Calculated properties

| Formula | Symmetry | System | Functional | Remark | net magnetization [μB/atom] |
|---|---|---|---|---|---|
| tetragonal LaMn2Si2C | P4/mmm, No. 123 | magnetic moments reversed on every other (100) plane | DFT (r2SCAN) | - | 0.00 |
| monoclinic Mn6S4SeTe | Cm, No. 8 | +1.5% strain along [001], no Poisson relaxation | hybrid DFT (HSE06) | not the ground state | 2.50 |
| tetragonal InMn2Rh3 | P4/mmm, No. 123 | [001] axis strained uniaxially by +0.8% | LDA (VWN) | - | 1.37 |
| monoclinic FeNO4 | C2, No. 5 | - | mBEEF | - | 0.00 |
| monoclinic FeIr4 | C2/m, No. 12 | - | DFT (r2SCAN) | - | 0.00 |
| tetragonal FeO | I4/mmm, No. 139 | - | DFT-PBEsol | not the ground state | 0.00 |
| trigonal VHf3S7Se | P3m1, No. 156 | - | hybrid DFT (HSE06) | - | 0.08 |
| Ti2CoAl5 | P4/mmm | at 4.5 GPa | DFT-PBEsol | - | 0.09 |
| cubic Fe13Ge3 | Pm-3m, No. 221 | [110] axis strained uniaxially by -1.5% | DFT (r2SCAN) | - | 2.08 |
| Co2Cu3Ni3 | Pm | - | rVV10 | - | 0.56 |
| PuOs2 | P63/mmc | +1.5% shear strain between [1-100] and [11-20] | DFT-PBEsol | - | 1.47 |
| Co3Al2Si | P4/mmm | spins alternating (100) planes | PBEsol+SOC | - | 0.00 |